Simulation summary

According to HSE06, Mo3Ni in Pm-3n has a bulk modulus of 276 GPa.
At the SevenNet-0 (machine-learned potential) level, KNaSnF6 in P312 shows a bulk modulus of 22 GPa.
According to PBEsol, Pd₂P in Fm-3m has a bulk modulus of 183 GPa.
According to PBEsol, InBiTe₂ in R3m has a bulk modulus of 31 GPa.
At the LDA level, Pb3SnS2Se2 in Cmmm shows a bulk modulus of 62 GPa.
According to SevenNet-0 (machine-learned potential), MgRuO₄ in Pnc2 has a bulk modulus of 105 GPa.
At the MACE-MPA-0 (machine-learned potential) level, CdSn₄S₅ in R-3m shows a bulk modulus of 61 GPa.
According to PBEsol, Mo6GaGe in Pm-3 has a bulk modulus of 254 GPa.
According to SevenNet-0 (machine-learned potential), Mg₂Ni₃As in R-3m has a bulk modulus of 114 GPa.
At the r²SCAN level, HfIrSn in F-43m shows a bulk modulus of 161 GPa.
At the PET-OMAD-S (machine-learned potential) level, GaAl2B2N5 in Imm2 shows a bulk modulus of 245 GPa.
At the PET-MAD-S 1.6 (machine-learned potential) level, MgLaZnIn₂ in I-4m2 shows a bulk modulus of 62 GPa.
According to PET-OMAD-S (machine-learned potential), KRbMg₂As₂ in P4mm has a bulk modulus of 26 GPa.
According to PBEsol, SnGeSi₂O₈ in Cmmm has a bulk modulus of 250 GPa.
According to HSE06, HfGaAl₂ in I4/mmm has a bulk modulus of 113 GPa.
According to MACE-MPA-0 (machine-learned potential), Rh₄As₄Te₃S in Cm has a bulk modulus of 116 GPa.